Calculated properties

formula & case & method & remark & e²qQ/h of ⁷³Ge [MHz] & Voronoi atomic spin population ρ [electrons] \\
\hline
hexagonal germanium dioxide & substitutional magnesium impurity at the germanium site ($\mathrm{Mg_{Ge}}$), charge +2, spin 2, about C1 symmetry, nucleus: Ge with 4 O at 1.72 to 1.82 Å, 4.24 Å from the atom with the most spin & PBEsol on HSE06 geometries & a lower, rearranged state exists; the ground state is unsure; another electronic state than HSE06's & -29.1 & -0.007 \\